Relaxed structures from a DFT study of interstitial Ge at the perfect 60° dislocation in Si (Fd-3m)

They can include metastable forms and reference structures, such as a clean host or a free molecule. Learned potentials proposed many of the starting structures, and made any amorphous part.

The defect in the dipole's cell (GeSi576, charge -2), relaxed in r2SCAN:
577
Lattice="18.2425 -18.9558 -1.0481 21.6862 18.9558 0.6063 0 0 15.3992" pbc="T T T"
Si 23.823 -0.402 -0.201
Si 25.969 0.444 -0.205
Si 17.606 -2.761 -0.072
Si 19.856 -16.202 0.011
Si 22.128 -15.401 0.021
Si 20.037 -6.718 0.042
Si 22.243 -5.924 0.035
Si 15.46 -3.598 0
Si 22.063 -3.56 -0.05
Si 28.583 -3.542 -0.023
Si 24.261 -2.746 -0.047
Si 15.589 -15.383 0.073
Si 15.686 -13.047 0.138
Si 22.28 -13.04 0.068
Si 24.544 -12.285 0.106
Si 17.883 -12.23 0.088
Si 17.901 -9.878 0.104
Si 24.567 -9.903 0.098
Si 20.106 -9.078 0.076
Si 13.491 -6.835 0.143
Si 26.764 -6.724 0.096
Si 15.631 -5.95 0.081
Si 11.282 -3.18 0.139
Si 13.542 -9.153 0.175
Si 26.81 -9.122 0.153
Si 28.991 -5.883 0.155
Si 11.342 -9.883 0.344
Si 10.882 -0.93 0.325
Si 9.115 -6.139 0.481
Si 32.197 -2.423 0.509
Si 38.834 -0.43 0.52
Si 32.539 -0.124 0.474
Si 34.739 0.542 0.54
Si 6.899 -6.781 0.605
Si 9.126 -3.852 0.588
Si 35.07 2.839 0.742
Si 4.973 -2.736 0.756
Si 30.823 3.842 0.904
Si 33.04 6.766 0.884
Si 5.429 -0.402 0.968
Si 7.701 0.32 1.032
Si 1.167 0.417 0.977
Si 30.822 6.128 1.009
Si 29.112 0.853 1.145
Si 8.406 2.626 1.129
Si 28.594 9.867 1.142
Si 28.68 3.113 1.327
Si 10.841 3.294 1.336
Si 10.844 5.747 1.289
Si 26.448 6.806 1.334
Si 13.084 9.062 1.306
Si 26.396 9.128 1.308
Si 17.676 5.911 1.43
Si 24.302 5.931 1.395
Si 13.092 6.637 1.353
Si 19.888 6.707 1.43
Si 19.832 9.069 1.403
Si 15.339 9.857 1.377
Si 22.043 9.875 1.378
Si 15.395 12.248 1.382
Si 22.084 12.235 1.4
Si 17.663 13.019 1.42
Si 24.288 13.071 1.351
Si 24.444 15.424 1.421
Si 15.62 2.726 1.488
Si 22.315 2.746 1.535
Si 17.829 3.546 1.509
Si 24.468 3.578 1.472
Si 17.86 15.384 1.486
Si 20.132 16.188 1.485
Si 13.966 -0.457 1.667
Si 20.533 -0.411 1.714
Si 27.2 -0.303 1.732
Si 16.105 0.388 1.654
Si 22.714 0.403 1.719
Si 18.731 -3.567 1.871
Si 25.475 -3.51 1.929
Si 14.359 -2.808 1.919
Si 20.911 -2.76 1.856
Si 16.582 -16.235 1.983
Si 18.807 -15.395 1.955
Si 18.956 -13.036 2.005
Si 21.186 -12.233 1.997
Si 21.22 -9.869 2.003
Si 16.799 -9.096 2.035
Si 23.452 -9.083 2.016
Si 16.728 -6.744 2.008
Si 23.4 -6.705 1.974
Si 18.91 -5.926 1.96
Si 25.629 -5.895 2.007
Si 12.348 -3.908 2.042
Si 27.7 -2.64 1.967
Si 14.6 -12.26 2.073
Si 14.616 -9.924 2.097
Si 27.969 -9.921 2.1
Si 30.211 -6.613 2.12
Si 12.425 -6.191 2.12
Si 32.518 -5.888 2.247
Si 10.235 -9.164 2.307
Si 31.259 0.714 2.262
Si 10.218 -6.863 2.366
Si 32.805 -3.524 2.436
Si 35.098 -2.76 2.416
Si 8.106 -2.944 2.547
Si 35.591 -0.418 2.469
Si 37.841 0.383 2.481
Si 5.851 -5.956 2.554
Si 5.918 -3.626 2.65
Si 34.001 3.625 2.686
Si 10.834 -0.897 2.769
Si 31.79 2.947 2.772
Si 34.077 5.953 2.784
Si 2.206 -0.395 2.905
Si 4.481 0.418 2.939
Si 8.557 -0.661 2.953
Si 4.975 2.75 2.995
Si 29.725 6.827 2.982
Si 29.695 9.13 3.04
Si 7.311 3.474 3.058
Si 7.428 5.861 3.089
Si 27.564 6.027 3.236
Si 9.712 6.603 3.191
Si 11.957 9.908 3.21
Si 25.306 9.933 3.227
Si 12.147 2.627 3.316
Si 14.284 5.877 3.3
Si 16.518 6.689 3.343
Si 23.194 6.725 3.318
Si 16.477 9.067 3.312
Si 23.133 9.08 3.296
Si 18.714 9.856 3.328
Si 18.766 12.223 3.344
Si 25.331 12.262 3.262
Si 21.003 13.027 3.337
Si 25.574 2.786 3.41
Si 14.392 3.495 3.377
Si 21.178 3.556 3.44
Si 27.672 3.695 3.355
Si 21.009 5.915 3.361
Si 21.194 15.385 3.403
Si 23.426 16.228 3.377
Si 12.679 0.306 3.494
Si 18.993 2.749 3.455
Si 17.214 -0.421 3.621
Si 19.379 0.402 3.611
Si 23.926 -0.392 3.665
Si 26.104 0.473 3.667
Si 15.469 -3.601 3.845
Si 22.072 -3.556 3.805
Si 17.613 -2.766 3.785
Si 24.28 -2.745 3.822
Si 19.87 -16.193 3.869
Si 15.512 -15.433 3.911
Si 22.136 -15.381 3.875
Si 22.294 -13.02 3.92
Si 17.862 -12.251 3.937
Si 24.596 -9.868 3.949
Si 20.101 -9.083 3.926
Si 20.037 -6.72 3.889
Si 15.629 -5.956 3.937
Si 22.247 -5.922 3.886
Si 29.087 -3.318 3.928
Si 11.203 -2.999 3.85
Si 15.655 -13.079 3.978
Si 24.559 -12.256 3.955
Si 17.892 -9.891 3.954
Si 26.848 -9.071 4.006
Si 13.503 -6.873 4.047
Si 26.831 -6.648 3.952
Si 29.082 -5.762 4.019
Si 13.544 -9.183 4.055
Si 11.337 -9.903 4.201
Si 31.529 -2.632 4.219
Si 32.12 -0.302 4.215
Si 9.123 -6.094 4.318
Si 34.461 0.412 4.342
Si 6.909 -6.753 4.447
Si 9.118 -3.794 4.41
Si 38.862 -0.436 4.392
Si 4.996 -2.737 4.625
Si 34.97 2.737 4.574
Si 33.028 6.745 4.745
Si 1.165 0.429 4.831
Si 30.828 3.784 4.779
Si 5.533 -0.415 4.862
Si 30.813 6.083 4.869
Si 7.873 0.298 4.971
Si 8.44 2.632 4.991
Si 28.596 9.893 4.987
Si 10.85 5.75 5.144
Si 26.436 6.844 5.127
Si 26.393 9.158 5.126
Si 10.856 3.301 5.195
Si 24.303 5.936 5.237
Si 13.096 6.639 5.204
Si 13.084 9.063 5.158
Si 15.339 9.856 5.229
Si 22.043 9.875 5.23
Si 15.386 12.246 5.234
Si 24.293 13.066 5.214
Si 15.608 2.727 5.335
Si 28.74 2.972 5.32
Si 24.459 3.581 5.322
Si 17.672 5.907 5.282
Si 19.886 6.705 5.282
Si 19.831 9.069 5.255
Si 22.085 12.236 5.254
Si 17.662 13.012 5.273
Si 24.457 15.421 5.29
Si 22.307 2.752 5.377
Si 17.824 3.541 5.359
Si 17.906 15.37 5.368
Si 20.157 16.185 5.356
Si 13.832 -0.5 5.489
Si 20.545 -0.411 5.544
Si 15.998 0.378 5.487
Si 22.713 0.409 5.534
Si 18.734 -3.572 5.723
Si 20.913 -2.76 5.704
Si 27.261 -0.32 5.667
Si 16.552 -16.239 5.82
Si 18.787 -15.398 5.799
Si 21.184 -12.233 5.846
Si 23.41 -6.7 5.823
Si 18.916 -5.929 5.81
Si 12.271 -3.74 5.804
Si 25.532 -3.505 5.763
Si 14.355 -2.811 5.754
Si 27.79 -2.642 5.816
Si 18.95 -13.04 5.853
Si 14.61 -12.282 5.927
Si 21.222 -9.867 5.851
Si 16.8 -9.098 5.885
Si 23.458 -9.078 5.865
Si 16.735 -6.743 5.857
Si 12.374 -6.064 5.936
Si 25.644 -5.886 5.857
Si 14.63 -9.955 5.956
Si 27.976 -9.912 5.952
Si 30.225 -6.612 5.975
Si 10.236 -9.144 6.148
Si 32.511 -5.87 6.099
Si 10.208 -6.84 6.205
Si 32.646 -3.481 6.16
Si 34.996 -2.758 6.208
Si 31.401 0.646 6.229
Si 35.505 -0.428 6.264
Si 37.785 0.383 6.298
Si 5.869 -5.952 6.41
Si 8.172 -2.944 6.42
Si 29.117 0.87 6.403
Si 5.967 -3.62 6.513
Si 34.03 3.615 6.544
Si 31.84 2.93 6.642
Si 34.088 5.944 6.636
Si 2.192 -0.393 6.74
Si 4.444 0.433 6.751
Si 4.98 2.757 6.838
Si 29.715 6.847 6.82
Si 8.763 -0.72 6.91
Si 7.314 3.492 6.899
Si 7.432 5.876 6.934
Si 29.697 9.148 6.879
Si 9.714 6.614 7.04
Si 27.591 3.88 7.131
Si 27.511 6.164 7.058
Si 23.139 9.079 7.146
Si 11.96 9.911 7.063
Si 25.324 9.906 7.085
Si 25.35 12.246 7.117
Si 12.15 2.595 7.175
Si 25.572 2.79 7.249
Si 14.39 3.484 7.23
Si 14.28 5.869 7.152
Si 21.016 5.914 7.21
Si 16.514 6.685 7.194
Si 23.203 6.726 7.167
Si 16.473 9.063 7.163
Si 18.71 9.851 7.181
Si 18.758 12.217 7.198
Si 20.995 13.021 7.189
Si 23.416 16.23 7.23
Si 18.994 2.75 7.304
Si 21.182 3.554 7.291
Si 21.195 15.377 7.267
Si 17.208 -0.416 7.433
Si 12.743 0.279 7.42
Si 19.386 0.402 7.439
Si 23.822 -0.399 7.5
Si 25.967 0.44 7.494
Si 22.083 -3.559 7.64
Si 17.59 -2.761 7.619
Si 24.293 -2.74 7.647
Si 19.861 -16.198 7.71
Si 22.134 -15.388 7.72
Si 20.038 -6.722 7.739
Si 22.247 -5.923 7.732
Si 15.448 -3.599 7.695
Si 15.518 -15.44 7.77
Si 15.657 -13.088 7.836
Si 22.294 -13.025 7.767
Si 17.86 -12.252 7.787
Si 24.56 -12.259 7.805
Si 17.893 -9.893 7.802
Si 24.598 -9.868 7.799
Si 20.101 -9.084 7.775
Si 13.487 -6.837 7.841
Si 26.837 -6.644 7.805
Si 15.626 -5.951 7.779
Si 29.089 -3.305 7.816
Si 11.283 -3.18 7.839
Si 13.538 -9.155 7.873
Si 26.85 -9.068 7.857
Si 29.089 -5.757 7.874
Si 11.338 -9.884 8.043
Si 10.883 -0.93 8.025
Si 31.539 -2.636 8.089
Si 9.115 -6.138 8.181
Si 38.827 -0.434 8.22
Si 32.257 -0.332 8.157
Si 34.537 0.389 8.228
Si 6.9 -6.78 8.305
Si 9.127 -3.851 8.287
Si 34.984 2.724 8.436
Si 4.983 -2.737 8.457
Si 30.815 3.834 8.602
Si 33.035 6.765 8.582
Si 5.438 -0.403 8.668
Si 7.707 0.32 8.731
Si 1.161 0.422 8.677
Si 30.819 6.122 8.703
Si 8.412 2.626 8.829
Si 28.592 9.868 8.843
Si 29.067 0.898 8.856
Si 28.658 3.148 9.036
Si 10.843 3.295 9.035
Si 10.846 5.748 8.989
Si 26.444 6.81 9.036
Si 13.083 9.06 9.008
Si 26.395 9.13 9.008
Si 17.675 5.912 9.131
Si 24.3 5.931 9.094
Si 13.093 6.636 9.053
Si 19.888 6.705 9.13
Si 19.832 9.067 9.103
Si 15.334 9.862 9.077
Si 22.044 9.872 9.078
Si 22.084 12.23 9.1
Si 15.378 12.255 9.085
Si 17.648 13.018 9.122
Si 24.29 13.066 9.052
Si 24.459 15.418 9.123
Si 15.62 2.726 9.187
Si 22.311 2.749 9.232
Si 17.828 3.547 9.209
Si 24.467 3.578 9.171
Si 17.819 15.383 9.188
Si 20.105 16.19 9.188
Si 13.967 -0.456 9.366
Si 20.525 -0.41 9.408
Si 27.185 -0.295 9.443
Si 16.105 0.389 9.352
Si 22.705 0.408 9.413
Si 20.885 -2.762 9.525
Si 18.792 -15.397 9.644
Si 18.712 -3.571 9.552
Si 25.502 -3.501 9.603
Si 14.357 -2.808 9.619
Si 16.563 -16.246 9.672
Si 18.951 -13.039 9.7
Si 21.184 -12.233 9.692
Si 21.221 -9.868 9.698
Si 16.793 -9.101 9.731
Si 23.456 -9.078 9.712
Si 16.722 -6.748 9.703
Si 23.406 -6.7 9.669
Si 18.903 -5.929 9.653
Si 25.637 -5.884 9.701
Si 12.347 -3.909 9.743
Si 27.745 -2.619 9.661
Si 14.591 -12.268 9.768
Si 14.611 -9.931 9.793
Si 27.973 -9.92 9.801
Si 30.219 -6.624 9.827
Si 12.424 -6.191 9.819
Si 10.233 -9.163 10.005
Si 32.502 -5.876 9.959
Si 31.199 0.705 9.981
Si 10.218 -6.862 10.065
Si 32.603 -3.494 10.056
Si 34.967 -2.765 10.075
Si 35.534 -0.442 10.149
Si 8.112 -2.944 10.249
Si 37.799 0.376 10.159
Si 5.852 -5.957 10.254
Si 5.925 -3.628 10.352
Si 33.985 3.607 10.375
Si 10.838 -0.898 10.471
Si 31.777 2.932 10.469
Si 34.07 5.939 10.476
Si 2.213 -0.395 10.594
Si 4.485 0.421 10.633
Si 8.561 -0.661 10.653
Si 4.979 2.751 10.69
Si 29.723 6.823 10.679
Si 29.694 9.128 10.738
Si 7.313 3.476 10.754
Si 7.432 5.864 10.786
Si 27.558 6.035 10.942
Si 9.714 6.605 10.889
Si 11.958 9.902 10.912
Si 25.307 9.931 10.93
Si 12.148 2.626 11.015
Si 14.284 5.875 10.999
Si 16.517 6.691 11.044
Si 23.195 6.723 11.019
Si 16.474 9.071 11.012
Si 23.134 9.078 10.997
Si 18.712 9.855 11.027
Si 18.76 12.221 11.041
Si 25.333 12.26 10.963
Si 20.998 13.024 11.034
Si 25.569 2.789 11.113
Si 14.394 3.493 11.077
Si 21.177 3.556 11.14
Si 27.665 3.706 11.071
Si 21.009 5.914 11.061
Si 21.197 15.382 11.086
Si 23.429 16.229 11.067
Si 12.682 0.306 11.194
Si 18.992 2.749 11.154
Si 17.212 -0.422 11.319
Si 19.376 0.402 11.31
Si 24.203 -2.746 11.447
Si 23.906 -0.387 11.358
Si 26.087 0.477 11.375
Si 15.469 -3.603 11.543
Si 22.019 -3.563 11.461
Si 17.614 -2.766 11.48
Si 19.865 -16.196 11.554
Si 15.509 -15.433 11.603
Si 22.132 -15.385 11.565
Si 22.29 -13.024 11.614
Si 17.859 -12.253 11.632
Si 17.888 -9.894 11.649
Si 24.589 -9.875 11.646
Si 20.095 -9.088 11.62
Si 20.027 -6.725 11.582
Si 15.629 -5.957 11.635
Si 22.233 -5.927 11.573
Si 11.207 -2.999 11.554
Si 15.652 -13.08 11.672
Si 24.555 -12.262 11.65
Si 26.84 -9.08 11.704
Si 13.502 -6.876 11.745
Si 26.814 -6.661 11.652
Si 29.058 -5.774 11.709
Si 28.995 -3.335 11.653
Si 13.542 -9.187 11.752
Si 11.335 -9.908 11.896
Si 32.107 -0.292 11.931
Si 9.125 -6.094 12.019
Si 31.439 -2.602 12.004
Si 34.452 0.415 12.036
Si 6.91 -6.755 12.147
Si 9.121 -3.794 12.113
Si 38.857 -0.439 12.058
Si 4.997 -2.737 12.322
Si 34.967 2.74 12.266
Si 33.024 6.738 12.437
Si 1.163 0.425 12.511
Si 30.821 3.769 12.482
Si 5.533 -0.415 12.557
Si 30.809 6.072 12.564
Si 7.873 0.297 12.669
Si 8.44 2.631 12.688
Si 28.597 9.89 12.687
Si 10.85 5.749 12.842
Si 26.436 6.844 12.836
Si 26.394 9.158 12.831
Si 10.856 3.3 12.893
Si 24.302 5.938 12.939
Si 13.097 6.636 12.904
Si 13.085 9.058 12.857
Si 15.336 9.864 12.931
Si 22.043 9.875 12.929
Si 22.085 12.235 12.949
Si 15.378 12.259 12.939
Si 24.293 13.066 12.912
Si 15.61 2.725 13.035
Si 28.736 2.94 13.022
Si 24.457 3.583 13.025
Si 17.672 5.907 12.981
Si 19.886 6.704 12.983
Si 19.831 9.068 12.953
Si 17.656 13.015 12.971
Si 17.881 15.376 13
Si 24.458 15.422 12.981
Si 20.143 16.182 13.02
Si 22.306 2.753 13.078
Si 17.826 3.54 13.059
Si 13.834 -0.502 13.19
Si 20.541 -0.412 13.244
Si 16.001 0.377 13.189
Si 22.707 0.41 13.235
Si 18.735 -3.57 13.42
Si 25.324 -3.548 13.384
Si 20.912 -2.761 13.396
Si 27.502 -2.731 13.426
Si 27.236 -0.352 13.366
Si 16.566 -16.227 13.509
Si 18.797 -15.398 13.489
Si 18.948 -13.04 13.548
Si 21.179 -12.242 13.542
Si 21.208 -9.878 13.547
Si 23.374 -6.726 13.515
Si 18.918 -5.927 13.507
Si 25.594 -5.918 13.542
Si 12.277 -3.741 13.506
Si 14.363 -2.812 13.457
Si 14.62 -12.271 13.624
Si 27.969 -9.92 13.649
Si 16.805 -9.093 13.583
Si 23.439 -9.099 13.56
Si 16.737 -6.74 13.556
Si 12.377 -6.066 13.636
Si 14.635 -9.947 13.653
Si 30.211 -6.617 13.665
Si 10.238 -9.148 13.847
Si 32.511 -5.864 13.819
Si 32.782 -3.477 13.843
Si 10.21 -6.843 13.905
Si 35.094 -2.724 13.882
Si 35.553 -0.388 13.949
Si 37.825 0.393 13.979
Si 31.446 0.667 13.955
Si 5.868 -5.952 14.109
Si 8.169 -2.945 14.121
Si 29.146 0.805 14.096
Si 5.964 -3.619 14.213
Si 34.052 3.639 14.24
Si 31.862 2.961 14.349
Si 34.097 5.961 14.33
Si 2.183 -0.392 14.428
Si 4.439 0.431 14.444
Si 4.973 2.754 14.533
Si 29.718 6.842 14.519
Ge 30.311 -2.112 14.586
Si 8.759 -0.72 14.611
Si 7.31 3.488 14.595
Si 7.427 5.87 14.631
Si 29.699 9.144 14.578
Si 9.712 6.607 14.737
Si 27.602 3.859 14.833
Si 27.518 6.148 14.76
Si 23.139 9.081 14.847
Si 11.959 9.906 14.758
Si 25.323 9.909 14.787
Si 25.349 12.249 14.816
Si 12.149 2.595 14.874
Si 14.39 3.483 14.931
Si 14.28 5.869 14.852
Si 21.017 5.913 14.912
Si 16.514 6.685 14.893
Si 23.203 6.727 14.869
Si 16.475 9.064 14.86
Si 18.711 9.853 14.878
Si 18.762 12.219 14.891
Si 20.998 13.023 14.884
Si 21.184 15.38 14.943
Si 23.409 16.231 14.915
Si 18.996 2.748 15.005
Si 25.572 2.791 14.951
Si 21.183 3.553 14.994
Si 17.212 -0.417 15.136
Si 12.743 0.279 15.119
Si 19.389 0.4 15.142
